First-principles data

rhombohedral BaPdInGa (R3m) by rMS-RPBEl (remark: doubtful: it includes the strain energy of another functional's geometry) => enthalpy of formation -0.57 eV atom⁻¹
triclinic Si2SeS (P1) by RPA@r2SCAN => enthalpy of formation -0.46 eV atom⁻¹
orthorhombic Sc5PBi4 (Immm) by PBEsol => enthalpy of formation -0.84 eV atom⁻¹
VPt2S3Se3 (Cm) by r2SCAN+D3(BJ) => enthalpy of formation -0.59 eV atom⁻¹
trigonal Mg2CdHgTe4 (P3m1) by r2SCAN+D3(BJ)+SOC (remark: doubtful: it includes the strain energy of another functional's geometry) => enthalpy of formation -0.68 eV atom⁻¹
PdNi2Al3 (P4/mmm) by PBEsol => enthalpy of formation -0.74 eV atom⁻¹
monoclinic Bi5Sb3S12 (Pm) by rev-vdW-DF2 => enthalpy of formation -0.45 eV atom⁻¹
tetragonal Cs2GeCl5Br (I4mm) by MACE-MPA-0 (machine-learned potential) => enthalpy of formation -1.50 eV atom⁻¹